SiH2CH3 adsorbed on the (010) surface of NiSi with mixed Ni/Si termination (lattice parameters b < a < c) by rev-vdW-DF2 (remark: a bond is so stretched that an adsorbate may be little more than its pieces; some starts fell apart, so it may be short-lived) => nearest-neighbour Si_ads–Ni_surf distance 2.29 angstrom, d_min(Si_ads-Si_surf) 2.34 angstrom, nearest-neighbour H_ads–Si_surf distance 1.68 angstrom, nearest-neighbour H_ads–Ni_surf distance 1.62 angstrom, length of the C–H bond in the adsorbed state 1.10 angstrom, length of the C–Si bond in the adsorbed state 1.88 angstrom